Computed values

Within DD-RSH-CAM, an As_O center in defect antifluorite CoLi6O4 (1 in 16) (remark: doubtful) is found to have a calculated widest gap near the Fermi level of 2.437 eV.
Within PBEsol+D3(BJ), a Ge_Ga center (site 1 of 2) in Al3Ga2In2N7 [#160] (1 in 6) (remark: doubtful) is found to have a calculated widest gap near the Fermi level of 0.419 eV.
Within HSE06 hybrid DFT, a neutral O vacancy (site 4 of 8) in Ti3SiO8 [Pm] (24-atom cell) is found to have a calculated widest gap near the Fermi level of 3.615 eV, a calculated gap between filled and empty levels of 1.115 eV, a net spin moment of the cell of 2 μB and a largest spin moment on one atom of 0.652 μB.
A Ge_In center in AlGa2InAs4 [#38] (1 in 8) was studied in BEEF-vdW, where its calculated widest gap near the Fermi level equals 0.330 eV and its calculated gap between filled and empty levels equals 0.000 eV.
Within SCAN+rVV10, HfSn3S4Se4 [P1] is found to have a calculated widest gap near the Fermi level of 0.689 eV and a calculated gap between filled and empty levels of 0.689 eV.
A Pd_Sn center (site 2 of 2) in SnS2 [#166] (1 in 12) was studied in HSEsol, where its calculated widest gap near the Fermi level equals 1.770 eV and its calculated gap between filled and empty levels equals 1.770 eV. When SnS2 (P-3m1) is measured, the band gap is 2.28 eV (single crystal, p-type, halogen-free vapor transport, 5% excess sulfur).
Within DD-PBE0, a Mn_Ag center (3-fold site) in Ag2SiS3 [#14] (1 in 8) is found to have a calculated widest gap near the Fermi level of 1.118 eV, a calculated gap between filled and empty levels of 0.000 eV, a net spin moment of the cell of 4 μB and a largest spin moment on one atom of 3.897 μB.
Within HSE06 hybrid DFT, a Br_O center (site 1 of 4) in Sn2Sr3O7 [#63] (1 in 28) is found to have a calculated widest gap near the Fermi level of 3.239 eV and a calculated gap between filled and empty levels of 0.000 eV.
MnMgTeO6 [#149] was studied in HSE06 hybrid DFT (remark: not the ground state), where its calculated widest gap near the Fermi level equals 3.830 eV, its calculated gap between filled and empty levels equals 3.830 eV and its largest spin moment on one atom equals 2.742 μB.
A P_Cu center in delafossite CuLaO2 [#166] (1 in 8) was studied in HSE06 hybrid DFT, where its calculated widest gap near the Fermi level equals 2.138 eV and its calculated gap between filled and empty levels equals 2.138 eV.
Within OFR2, stannite Cu2CdSiTe4 [I-42m] is found to have a calculated widest gap near the Fermi level of 0.506 eV and a calculated gap between filled and empty levels of 0.506 eV.
Within r2SCAN meta-GGA, a neutral Cl vacancy in Ba2NiTe4O10Cl2 [P-1] (38-atom cell) is found to have a calculated widest gap near the Fermi level of 0.537 eV and a calculated gap between filled and empty levels of 0.537 eV.
Within HSE06 hybrid DFT, a Cd_Au center in AuKRbAs [#40] (1 in 8) (remark: doubtful: the k-mesh, or the interpolation on it, may be too coarse) is found to have a calculated widest gap near the Fermi level of 1.058 eV, a net spin moment of the cell of 1 μB and a largest spin moment on one atom of 0.045 μB.
A neutral S-on-Te antisite (site 1 of 6) in Cd5Zn2STe6 [P1] (28-atom cell) was studied in GW (G0W0@r2SCAN), where its calculated widest gap near the Fermi level equals 1.423 eV and its calculated gap between filled and empty levels equals 1.423 eV.
Within HSE06 hybrid DFT, a neutral Vac_Ga center (site 1 of 4) in Ga4InAsSb4 [#8] (30-atom cell) is found to have a calculated widest gap near the Fermi level of 0.411 eV and a calculated gap between filled and empty levels of 0.000 eV.
Within B1WC, an I_Br center (site 1 of 8) in RbBr4 [#1] (1 in 24) is found to have a calculated widest gap near the Fermi level of 2.952 eV and a calculated gap between filled and empty levels of 2.952 eV.